- rubidium potassium manganese sulfide RbKMnS3 (P-1): r²SCAN+rVV10 shifted to the HSE06 gap refractive index n (λ → ∞) 2.32, electronic part of the relative permittivity (εel) 5.38, n(589 nm) 2.40, optical anisotropy Δn in the long-wavelength limit 0.495, Δn at 589 nm 1.325, E_onset (direct absorption, α = 1/μm) 1.27 eV
- thallium strontium tin oxide Tl2SrSnO6 (R3): HSE06 theoretical band gap 1.49 eV
- Ca2Ni2Ga3 (C2/m): r2SCAN elastic constant C11 106 GPa, elastic constant C12 43.6 GPa, elastic constant C13 31.5 GPa, elastic constant C22 157 GPa, elastic constant C23 66.9 GPa, elastic constant C33 153 GPa
- Cu2Zn3Ga intermetallic (C2/m): r2SCAN free-carrier plasma frequency 7.22 eV, vF,rms 11.9 ×10⁵ m/s, ρ0λ product 11.7 ×10⁻¹⁶ Ω m², lowest Drude plasma frequency 5.99 eV, highest plasma frequency ωp in any direction 8.41 eV, ρλ product along the best axis 9.06 ×10⁻¹⁶ Ω m²
- Co(HSeO3)2·2H2O (P21/c): r²SCAN+U+rVV10 shifted to the HSE06 gap refractive index n (λ → ∞) 1.76, electronic part of the relative permittivity (εel) 3.10, n(589 nm) 1.79, optical anisotropy Δn in the long-wavelength limit 0.110, Δn at 589 nm 0.119, Vd 39
- Fe3P6O20 (C2221): r²SCAN+U shortest P–O distance 1.49 Å, shortest Fe–O distance 1.86 Å
- hafnium tungsten silicide Hf2W3Si4 (P21/c): r2SCAN bare Drude plasma energy 3.31 eV, lowest of the three principal unscreened plasma energies 3.05 eV, lowest plasmon energy 21.14 eV, plasmonic figure of merit −ε′/ε″ at 633 nm 0.07, solar absorptance at zero transmittance 42 %, daylight transmission at 10 nm thickness 26 %
- BaCa2Au6 (Immm): r2SCAN product of resistivity and electron mean free path along the least favourable axis 26.2 ×10⁻¹⁶ Ω m²
- TlSO3Cl (R-3m): r2SCAN abs(CQ) for Cl 55.1 MHz, highest NQR transition frequency for Cl 27.5 MHz, electric field gradient (EFG) Vzz at oxygen nuclei 12.5 ×10²¹ V/m², O-site field-gradient asymmetry parameter 0.38, abs(CQ) for O 7.76 MHz, highest NQR transition frequency for O 2.27 MHz
- Mg2Rh4GaGe (P4/mmm): r2SCAN shortest Mg–Rh distance 2.61 Å, shortest Rh–Ge distance 2.61 Å, shortest Rh–Ga distance 2.63 Å
- Ag2InGa3 (R-3m): r2SCAN CIELAB lightness 93, CIELAB a* (+ red, − green) 0.00, b* (CIELAB color) 0.00, colour coordinate C* (CIELAB) 0.00
- Sc4CuZn2Al (R-3m): r2SCAN avg. Bader vol. (Sc) 12.2 Å^3, avg. Bader vol. (Cu) 24.4 Å^3, avg. Bader vol. (Zn) 23.7 Å^3, avg. Bader vol. (Al) 25.9 Å^3